First-principles data

When a nanosheet of ordered SnS1.5Se0.5 (C2/m, no. 12) (1 layer) is calculated with PBEsol+D3(BJ) (remark: doubtful), the ionization energy is 6.4 eV.